First-principles data

Calculations on C replacing N neighboring a B vacancy defect in BN (#216) (charge 0, spin 1, about C3v symmetry) with PBEsol on HSE06 geometries yield a net spin on all the B atoms of 0.05 electrons, a net spin on all the C atoms of -0.02 electrons and a net spin on all the N atoms of 1.98 electrons.